Calculated properties

Q: What does r2SCAN-D4/SMD//B3LYP-D4 give for the Sn–O bond-breaking reaction of HF with the Sn(CH3)(OH)2-OSn(OH)2CH3 cluster (Sn-oxo photoresist model) in water (3 additional explicit water molecules, 1 M etchant, alternative to the lowest pathway found, incoming group binds to the metal first) (remark: this method missed its lab check; rough, as a constrained structure stands in for a saddle; the metal has fewer neighbors than in many solids, so may react far more easily than its film; the metal may hold too few waters; ωB97M-V's barriers on metals are below measured ones; forms with a further bridge, which can be much lower, were left out)?
A: The largest free energy barrier at 25 °C measured from the reactants or any preceding minimum is 50.9 kJ/mol.

Q: What does r2SCAN+rVV10 give for one iron atom on an unsupported 1T-phase TiS2 monolayer with one sulfur vacancy on the upper side (remark: this method missed its lab check)?
A: The E_ads at the most favorable site, referenced to the isolated atom, positive for binding is 4.08 eV, the E_TS (through-sheet penetration, free atom = 0) is -2.39 eV, the relative energy of the deepest site (zero: Fe atom in its bulk) is 0.81 eV, the energy at the through-sheet saddle point with respect to bulk iron is 2.49 eV, the relative energy of the deepest site (zero: adatom on pristine sheet) is 0.19 eV and the energy change from an adatom on the pristine sheet to the transition state for crossing the sheet is 1.87 eV.

Q: What does r2SCAN-D4//ωB97X-D3(BJ) give for AlH(OSiH3) → Al(OSiH3) + H (gas phase) (remark: not checked against measurements)?
A: The BDE at 0 K is 1.67 eV.

Q: What does HSE06 on r2SCAN+rVV10 geometries give for the 180° DW on (100) in o-Hf0.5Zr0.5O2 (Pca21) (with the tetragonal pattern kept and the polar layers shifted by half a cell, cations ordered in planes that alternate along c, at -1% biaxial strain across the polar axis) (remark: not checked against measurements)?
A: The domain wall energy per unit area is 416.7 mJ/m² and the barrier for the whole wall to move one step, with oxygen staying in its cation tetrahedron is 4.8 mJ/m².

Task: estimate the HSE06 on r2SCAN geometries result for an In atom (bonded to 5 O; to 6 O without the defect; 3.99 Å from the defect) at an O vacancy (charge +2; the missing O was bonded to 1 In, 2 Ga and 1 Zn; nearest metals In at 2.2 Å, Ga at 2.2 Å, Ga at 2.4 Å, Zn at 3.1 Å and Ga at 3.2 Å) in amorphous In-Ga-Zn-O (In:Ga:Zn = 4:2:3) (remark: such values missed their lab check, which had only other elements; a learned potential made the glass; the structure isn't a minimum in HSE06).
Answer: C_Q(¹¹⁵In) -278 MHz

Q: What does LAK on r2SCAN geometries give for a Ga atom (bonded to 4 O at 1.82 to 1.94 Å) in low-density amorphous InGaZnO4 (4.75 g/cm³) (defect-free, melt-quenched sample 4) (remark: such values missed their lab check; a learned potential made the glass; the sign means little, as η is near 1)?
A: The quadrupole interaction constant C_Q of the ⁷¹Ga nucleus is -20.9 MHz.

Q: What does DFT (r2SCAN) give for an O atom (bonded to 4 Zn; 2.93 Å from the defect) at an O vacancy (charge 0; the missing O was bonded to 1 Ga and 2 Zn; nearest metals Zn at 1.6 Å, Ga at 1.6 Å, Zn at 2.2 Å, Zn at 2.6 Å and Ga at 3.3 Å) in amorphous In-Ga-Zn-O (In:Ga:Zn = 1:3:6) (remark: such values missed their lab check; a learned potential made the glass)?
A: The electric quadrupole coupling constant C_Q of the O-17 nucleus is 2.34 MHz and the quadrupolar asymmetry parameter η_Q is 0.59.

Q: What does DFT (r2SCAN) give for fluorine diffusing along a symmetric Σ3 (111)[1-10] tilt grain boundary in BCC tungsten (remark: this method missed its lab check)?
A: The diffusion activation energy along [1-10], including any defect formation is 0.55 eV, the diffusion activation energy along [11-2], including any defect formation is 0.55 eV, the activation energy in the easiest direction minus the bulk value is -0.41 eV and the ΔQ + E_seg for the direction of lowest activation energy, with ΔQ = Q_gb − Q_bulk is -3.46 eV.